Task: estimate the r2SCAN+rVV10 shifted to the HSE06 gap result for monoclinic C$_8$H$_{14}$O$_{12}$Sr$_2$ in P2$_1$/c.
Answer: refractive index n (λ → ∞) 1.59, optical dielectric constant 2.54, index of refraction n for 589 nm light 1.61, static electronic birefringence 0.082, optical anisotropy Δn (589 nm) 0.087 and constringence 64

Q: What does r2SCAN+rVV10 shifted to the HSE06 gap give for orthorhombic B$_2$BaH$_{14}$N$_2$ in Pnc2?
A: The refractive index n (λ → ∞) is 1.57, the optical dielectric constant is 2.48, the index of refraction n for 589 nm light is 1.59, the static electronic birefringence is 0.003, the optical anisotropy Δn (589 nm) is 0.003 and the constringence is 53.

Task: estimate the r2SCAN shifted to the HSE06 gap result for RbNp(SO4)2 in P21/c.
Answer: refractive index n (λ → ∞) 1.65, optical dielectric constant 2.72, index of refraction n for 589 nm light 1.66, static electronic birefringence 0.021, optical anisotropy Δn (589 nm) 0.022 and constringence 70

Q: What does r2SCAN+U shifted to the HSE06 gap give for GdMnO3 in Pnma?
A: The refractive index n (λ → ∞) is 2.29, the optical dielectric constant is 5.23, the index of refraction n for 589 nm light is 2.45, the static electronic birefringence is 0.120, the optical anisotropy Δn (589 nm) is 0.208 and the direct absorption edge (α = 1 μm⁻¹) is 2.62 eV.

Q: What does r2SCAN+rVV10 shifted to the HSE06 gap give for orthorhombic Br$_4$Cl$_3$Cs$_3$Sr$_2$ in Imm2?
A: The refractive index n (λ → ∞) is 1.64, the optical dielectric constant is 2.68, the index of refraction n for 589 nm light is 1.66, the static electronic birefringence is 0.011, the optical anisotropy Δn (589 nm) is 0.012 and the constringence is 40.

Task: estimate the r2SCAN+rVV10 shifted to the HSE06 gap result for monoclinic S$_2$Sb in C2/m.
Answer: refractive index n (λ → ∞) 3.26, optical dielectric constant 10.6, index of refraction n for 589 nm light 4.04, static electronic birefringence 0.582, optical anisotropy Δn (589 nm) 1.264 and direct absorption edge (α = 1 μm⁻¹) 2.10 eV

Task: estimate the r2SCAN+rVV10 shifted to the HSE06 gap result for rhombohedral Cl$_{11}$N$_3$P$_4$ in R3.
Answer: refractive index n (λ → ∞) 1.77, optical dielectric constant 3.13, index of refraction n for 589 nm light 1.81, static electronic birefringence 0.022, optical anisotropy Δn (589 nm) 0.023 and constringence 24

Q: What does r2SCAN+rVV10 shifted to the HSE06 gap give for C12H10N4O6 in C2/c?
A: The refractive index n (λ → ∞) is 1.87, the optical dielectric constant is 3.51, the index of refraction n for 589 nm light is 1.98, the static electronic birefringence is 0.452, the optical anisotropy Δn (589 nm) is 0.529 and the constringence is 8.6.

Task: estimate the r2SCAN+rVV10 shifted to the HSE06 gap result for tetragonal BrErO in P4/nmm.
Answer: refractive index n (λ → ∞) 1.98, optical dielectric constant 3.93, index of refraction n for 589 nm light 2.02, static electronic birefringence 0.098, optical anisotropy Δn (589 nm) 0.106 and constringence 39

Task: estimate the r2SCAN shifted to the HSE06 gap result for Li4AlRuO6 in C2.
Answer: refractive index n (λ → ∞) 2.13, optical dielectric constant 4.53, index of refraction n for 589 nm light 2.24, static electronic birefringence 0.155, optical anisotropy Δn (589 nm) 0.209 and constringence 10

Q: What does r2SCAN shifted to the HSE06 gap give for Li3NdY2Se6 in C2/m?
A: The refractive index n (λ → ∞) is 2.46, the optical dielectric constant is 6.07, the index of refraction n for 589 nm light is 2.64, the static electronic birefringence is 0.101, the optical anisotropy Δn (589 nm) is 0.136 and the direct absorption edge (α = 1 μm⁻¹) is 3.39 eV.

Task: estimate the r2SCAN+rVV10 shifted to the HSE06 gap result for Li2ThSnBr8 in P-1.
Answer: refractive index n (λ → ∞) 1.97, optical dielectric constant 3.87, index of refraction n for 589 nm light 2.04, static electronic birefringence 0.106, optical anisotropy Δn (589 nm) 0.132 and constringence 17

Task: estimate the r2SCAN shifted to the HSE06 gap result for orthorhombic Ca$_2$N$_3$Ta in Cmc2$_1$.
Answer: refractive index n (λ → ∞) 2.46, optical dielectric constant 6.03, index of refraction n for 589 nm light 2.64, static electronic birefringence 0.118, optical anisotropy Δn (589 nm) 0.237 and direct absorption edge (α = 1 μm⁻¹) 2.29 eV

Task: estimate the r2SCAN+U shifted to the HSE06 gap result for KSrCrF6 in P-31c.
Answer: refractive index n (λ → ∞) 1.42, optical dielectric constant 2.03, index of refraction n for 589 nm light 1.43, static electronic birefringence 0.026, optical anisotropy Δn (589 nm) 0.027 and constringence 81

Task: estimate the r2SCAN+rVV10 shifted to the HSE06 gap result for triclinic Cl$_3$HgNp in P$\bar{1}$.
Answer: refractive index n (λ → ∞) 2.04, optical dielectric constant 4.14, index of refraction n for 589 nm light 2.12, static electronic birefringence 0.118, optical anisotropy Δn (589 nm) 0.159 and constringence 13

Q: What does r2SCAN shifted to the HSE06 gap give for monoclinic AsO$_4$Sb in P2$_1$/c?
A: The refractive index n (λ → ∞) is 2.02, the optical dielectric constant is 4.10, the index of refraction n for 589 nm light is 2.08, the static electronic birefringence is 0.108, the optical anisotropy Δn (589 nm) is 0.120 and the constringence is 25.

Q: What does r2SCAN shifted to the HSE06 gap give for trigonal CsF$_6$GeRb in P312?
A: The refractive index n (λ → ∞) is 1.37, the optical dielectric constant is 1.88, the index of refraction n for 589 nm light is 1.38, the static electronic birefringence is 0.007, the optical anisotropy Δn (589 nm) is 0.007 and the constringence is 98.

Q: What does r2SCAN+rVV10 shifted to the HSE06 gap give for In2TeSe2 in C2/m?
A: The refractive index n (λ → ∞) is 3.14, the optical dielectric constant is 9.87, the index of refraction n for 589 nm light is 3.69, the static electronic birefringence is 0.181, the optical anisotropy Δn (589 nm) is 0.759 and the direct absorption edge (α = 1 μm⁻¹) is 1.15 eV.

Task: estimate the r2SCAN+U shifted to the HSE06 gap result for o-HoMnO$_3$.
Answer: refractive index n (λ → ∞) 2.23, optical dielectric constant 4.96, index of refraction n for 589 nm light 2.38, static electronic birefringence 0.135, optical anisotropy Δn (589 nm) 0.221 and direct absorption edge (α = 1 μm⁻¹) 2.70 eV

Task: estimate the r2SCAN+U shifted to the HSE06 gap result for orthorhombic FeLiO$_2$ in Pna2$_1$.
Answer: refractive index n (λ → ∞) 1.92, optical dielectric constant 3.69, index of refraction n for 589 nm light 1.98, static electronic birefringence 0.056, optical anisotropy Δn (589 nm) 0.065 and constringence 22
Experiment gives FeLiO2 (phase not stated) a refractive index of 2.14 (at 589 nm).

Task: estimate the r2SCAN shifted to the HSE06 gap result for tetragonal NNbO$_2$Sr in I4cm.
Answer: refractive index n (λ → ∞) 2.29, optical dielectric constant 5.23, index of refraction n for 589 nm light 2.37, static electronic birefringence 0.281, optical anisotropy Δn (589 nm) 0.312 and constringence 21

Q: What does r2SCAN+rVV10 shifted to the HSE06 gap give for monoclinic C$_6$H$_5$BF$_2$O$_2$ in P2$_1$/c?
A: The refractive index n (λ → ∞) is 1.70, the optical dielectric constant is 2.89, the index of refraction n for 589 nm light is 1.74, the static electronic birefringence is 0.258, the optical anisotropy Δn (589 nm) is 0.288 and the constringence is 25.

Task: estimate the r2SCAN+U shifted to the HSE06 gap result for monoclinic Br$_7$Rb$_4$U in C2/m.
Answer: refractive index n (λ → ∞) 1.65, optical dielectric constant 2.72, index of refraction n for 589 nm light 1.70, static electronic birefringence 0.026, optical anisotropy Δn (589 nm) 0.059 and direct absorption edge (α = 1 μm⁻¹) 2.66 eV

Task: estimate the r2SCAN+rVV10 shifted to the HSE06 gap result for monoclinic Se$_4$TeTi in P2/m.
Answer: refractive index n (λ → ∞) 4.59, optical dielectric constant 21.0, index of refraction n for 589 nm light 2.91, static electronic birefringence 2.072, optical anisotropy Δn (589 nm) 1.378 and direct absorption edge (α = 1 μm⁻¹) 0.78 eV